First-principles data

According to phonons at Γ and the response to a field (r²SCAN), rock-salt strontium polonide has a static dielectric constant used in AMSET of 11.3 and an effective polar phonon energy of 17 meV.

At the r2SCAN level, Y5Ge3 (space group P63/mcm) shows a calculated density of 5.46 g cm⁻³, a decomposition energy ΔEd (compound minus competing phases) of -41 meV atom⁻¹, a cohesion energy of 4.96 eV/atom and a density of states at the Fermi energy of 0.49 per eV per atom. In experiments on it, the density is 5.4 g/cm³ (hexagonal).

At the r²SCAN+rVV10 level, Hf₃N (space group P6₃22, #182) shows an E_form of -1.1 eV/atom.

According to r²SCAN with independent particles and HSE06's gap, where absorption reaches 1 per μm, ordered ZnSe₀.₈S₀.₂ (space group R3m, #160) has a photon energy at which the absorption coefficient reaches 1 μm⁻¹ of 2.43 eV.